First-principles data

SrAg2GaS4 in #121, (100)-oriented surface, 16.8 Å thick film; HSE; calculated Eg: 0.00 eV
Co4Pd in #166, (11-20)-oriented surface, 7.6 Å thick film; HSE; electron work function: 4.35 eV
BaGaAlTe4 in #125, (100)-oriented surface, 16.8 Å thick film; r²SCAN; EA: 4.04 eV
YAlSi in #109, (110)-oriented surface, 5.7 Å thick film; HSE; calculated Eg: 0.00 eV